DFT (r2SCAN) run on AlInGa2Cu2O8 (Pm) finished: electronic density of states near the Fermi level (within about 0.4 eV) = 0.200 states/eV per atom, spin polarization P close to the Fermi level = -89.55 %, maximum local spin moment = 0.658 μ_B